crystal & symmetry & case & theory & remark & result \\
\hline
gas-phase electron-impact dissociative ionization CF3COOH + e⁻ → HOCO⁺ + CF3 + 2e⁻ & - & parent molecule: trifluoroacetic acid & CCSD(T)//ωB97X-D3(BJ) & - & thermochemical threshold at 0 K 11.90 eV \\
the aqueous equilibrium [PbF2(H2O)] + F⁻ ⇌ [PbF3]⁻ + H2O & - & - & PBE0-D3(BJ)/SMD//B3LYP-D4 with 12 explicit outer waters & the same calculation in ωB97M-V/SMD missed its lab check; the method's mean absolute error on like measurements is 2.2 log units & log10 of the association constant at 25 °C 0.4 \\
reaction Mo(N(CH3)2)4(g) + 2 SiH(CH3)3(g) → Mo(s) + 2 Si(CH3)3(N(CH3)2)(g) + 2 HN(CH3)2(g) & - & - & ωB97M(2) with measured sublimation enthalpies & the same calculation in ωB97M-V missed its lab check & reaction enthalpy ΔH at T = 298 K -2.91 eV \\
cobalt silicide CoSi2 & #225 & fluorite-type structure, in tension along [110], other stresses relaxed & DFT (r2SCAN) & past the first instability in r2SCAN & shortest interatomic distance d(Co–Si) at the highest stress for pairs that were neighbours before straining 2.28 Å; length of the longest original Co–Si bond at the stress maximum 2.50 Å; min. Si-Si distance at max. stress (neighbors defined at zero strain) 2.41 Å; longest Si–Si bond length at peak stress (bonds as defined in the unstrained crystal) 2.87 Å \\
(10-10) 180° domain wall in wurtzite Al0.667Sc0.167Y0.167N & - & the zigzag inversion boundary IDB*, one random arrangement of 216 sites & HSE06 on r2SCAN+rVV10 geometries & not checked against measurements & domain-wall energy 146 mJ/m²; average domain wall migration barrier per unit area for a one-step advance of a flat wall 370 mJ/m² \\
interfacial F in the Rh(111)/Si3N4(0001) coincidence interface (beta polymorph of Si3N4) & - & one solute atom per 1.56 nm², matched at 25:3 surface cells, rotated by 30°, Si3N4 strained by 2% and 2% & RPBE & not checked against measurements; an idealized interface, with no sites tried inside the Si3N4 & segregation energy at the preferred site with respect to the substitutional position in bulk Rh (negative = exothermic) -3.10 eV \\
amorphous In-Ga oxide (In:Ga = 1:1) & - & 19 O atoms (those within 4 Å of the defect) at an O vacancy holding two H (charge 0; as two H on metals; the missing O was bonded to 2 In and 1 Ga; nearest metals Ga at 1.9 Å, In at 2.1 Å, In at 2.2 Å, Ga at 3.6 Å and In at 3.7 Å) & DFT (r2SCAN) & not checked against measurements; a learned potential made the glass & initial-state contribution to the mean oxygen 1s binding-energy shift from the same atoms in the absence of the defect 0.01 eV \\
gas-phase reaction WCl5 + cyclo[NHSiH2NHSiH2] → W(NHSiH2NHSiH2Cl)Cl4 & - & second reactant: a molecular model of a silazane ring of two Si; surface modeled: silicon nitride & ωB97X-D3(BJ) & - & q_Hirshfeld(W) in the product 0.56 e; Hirshfeld charge of the reaction-site Si atom in the product 0.39 e \\
Si & - & complex of arsenic on a lattice site and carbon on a lattice site, net spin 1 μB at charge 0 and 0 μB at charge -1 & r2SCAN + one-dimensional multiphonon theory with HSE06 coupling & the pair isn't bound at some charges; from an extrapolated curve; such values missed their lab check badly, and real capture can be far faster & direct nonradiative multiphonon electron capture cross section at T = 300 K, initial charge state 0 1.3e-14 cm² \\
NH3 adsorbed on Ru(0001) precovered with 0.6 cymene per nm² & - & 1.59 nm² cell, cymene: p-cymene & rev-vdW-DF2 & - & minimum adsorbate–surface N–Ru distance 2.20 Å; d_N–H of the adsorbed species 1.02 Å \\
an isolated pair of neutral Ni and Os atoms & - & lowest electronic state found, spin-unrestricted & scalar-relativistic ωB97M-V & unlike r2SCAN's & number of unpaired electrons (n_α − n_β) at r = 0.5 Å 0.00; number of unpaired electrons (n_α − n_β) at r = 1.5 Å 2 \\
the gas-phase dissociative ionization e⁻ + BMe(OH) → BMe + OH⁺ + 2 e⁻ & - & - & PBE0-D3(BJ)//ωB97X-D3(BJ) & not checked against measurements & thermochemical threshold at 0 K 18.32 eV \\
clean Cu(111) surface & - & reaction HfCp(NMe2)3 → C11H22HfN3* + H* (by C-H scission; HfCp(NMe2)3 = (cyclopentadienyl)tris(dimethylamido)hafnium) at a full inhibitor layer of pivalic acid (bound by tBuCOOH → C5H9O2* + ½ H2; 3.4 per nm²), 1.48 nm² cell, gas at 10 Pa & transition-state theory on optB88-vdW//r2SCAN+rVV10 & not checked against measurements; an unconfirmed saddle; the inhibitors move aside, over an unknown barrier; with estimated vibrations & Arrhenius E_a of the reaction from the adsorbed state at 250 °C 1.51 eV; log10(k/s⁻¹) from the adsorbed state at 250 °C -1.8; log10 of the reactive sticking coefficient at 250 °C -13.9 \\
TiBr4_ad → TiBr3_ad + Br_ad on TiSi2(021) (C49 phase, Si termination, axes b > c > a) & - & - & rev-vdW-DF2 & this method missed its lab check; DFT didn't follow the whole path & E_a from the adsorbed reactant 0.06 eV; transition-state energy relative to the gas-phase reactant -0.48 eV \\
electron-impact cracking of AlClBr2 gas to AlClBr⁺ + Br + 2e⁻ & - & - & ωB97M-V//ωB97X-D3(BJ) & not checked against measurements & thermochemical threshold at 0 K 11.80 eV \\
EtOH adsorbed on bare InP(110) & - & coverage 0.68 per nm², intact & r2SCAN+rVV10 & - & net Bader charge of the adsorbate 0.01 e; adsorption-induced change in vacuum level, ΔE_vac -0.49 eV \\
N_O defect in a-In-Ga-O (In/Ga = 3/1) & - & at an O site originally bonded to Ga at 1.84 Å, Ga at 1.98 Å, In at 2.24 Å, In at 2.43 Å & DD-PBE0 & a learned potential made the glass; not checked against measurements, and a related check on crystals missed; one site in one model & transition level ε(+/−) measured down from the CBM 0.60 eV; transition level ε(+/−) measured from the VBM 2.42 eV \\
gas-phase electron-impact dissociative ionization InCl2(PH3) + e⁻ → PH3⁺ + InCl2 + 2e⁻ & - & - & PBE0-D3(BJ)//ωB97X-D3(BJ) & not checked against measurements & thermochemical threshold at 0 K 10.20 eV \\
an extra F atom in amorphous W2N & - & mean over cells & DFT (r2SCAN) & not checked against measurements; the glass itself settled at a site, which makes this unsure; a most stable site has a host atom moved to another place, and a lower one may have been missed; a cell of the glass isn't fully settled; leaves out a cell with no converged saddle; a learned potential made the glass & zero-point correction to the activation energy of diffusion 0.00 eV \\
Si–O bond-breaking reaction of water with SiF3-OSiH3 (a cluster mimicking SiO2) promoted by aqueous ethane-1,2-diamine & - & 3 further explicit waters, etchant at 1 mol/L, associative path & ωB97M-V/SMD//B3LYP-D4 & this method missed its lab check; another path, with a much lower barrier, may be taken instead & gas-phase electronic component of the free-energy barrier at 25 °C 66.9 kJ mol⁻¹; continuum solvation contribution to the Gibbs energy of activation at 25 °C -31.6 kJ mol⁻¹; zero-point component ΔE_ZPE of the Gibbs activation energy at 25 °C -1.5 kJ mol⁻¹; thermal enthalpy term in the activation free energy at 25 °C -2.9 kJ mol⁻¹; entropy term (-TΔS) of the free energy barrier at 25 °C 8.2 kJ mol⁻¹ \\
clean TiN(100) versus amorphous SiO2 with a surface OH density of 4.1 per nm² & - & initial uptake of tricarbonyl(cycloheptatriene)molybdenum after the inhibitor (dimethylamino)trimethylsilane (100 Pa; a layer with a one-molecule gap in each cell wherever it stays), precursor at 10 Pa & transition-state theory on optB88-vdW//r2SCAN+rVV10 (no better than guessing on published processes) & r2SCAN+rVV10 missed its lab check on sticking probabilities; first steps on ideal surfaces, not a film's selectivity; one patch of a glass that a learned potential made; the limits are for a further step that takes 1 s or no time; the slab has a lower form; this approach missed its lab check on selectivity; uptake on SiO2 is rough; uptake on TiN(100) may be too high & lower limit of log10 of the uptake rate on TiN(100) over that on SiO2 at 150 °C 10.8; lower limit of log10 of the uptake rate on TiN(100) over that on SiO2 at 250 °C 9.8; upper limit of the base-10 logarithm of the uptake rate on TiN(100) relative to SiO2 at 150 °C 14.4; upper limit of the base-10 logarithm of the uptake rate on TiN(100) relative to SiO2 at 250 °C 15.1 \\
O adatoms on the Si-terminated (011) surface of MnP-type RhSi (axes b < a < c) & - & 1.58 nm² cell & r2SCAN+rVV10//rev-vdW-DF2 & not checked against measurements; lies above a mixture of thinner and denser layers in rev-vdW-DF2 & average formation energy per adsorbed species at 2.5 per square nanometre, relative to O2 in the gas phase -2.32 eV \\
an adlayer of iPr-dad on Si-terminated NiSi2(111) & - & 1.54 nm² cell, iPr-dad: 1,4-diisopropyl-1,4-diazabutadiene & rev-vdW-DF2 & - & work function at an adsorbate density of 0.7 nm⁻² 4.19 eV; mean Bader charge per adsorbate at 0.7 per nm² -1.40 e; work function at an adsorbate density of 1.3 nm⁻² 3.93 eV; mean Bader charge per adsorbate at 1.3 per nm² -1.43 e; work function at an adsorbate density of 2.0 nm⁻² 3.72 eV; mean Bader charge per adsorbate at 2.0 per nm² -1.44 e \\
reaction Ru(dmbd)(CO)2* → Ru(dmbd)(CO)* + CO* on Ru/Si-terminated CsCl-type RuSi(110) & - & dmbd: 2,3-dimethylbutadiene & RPBE//rev-vdW-DF2 & this method puts whole depositions too far uphill & ΔE_rxn (species adsorbed separately) -0.71 eV \\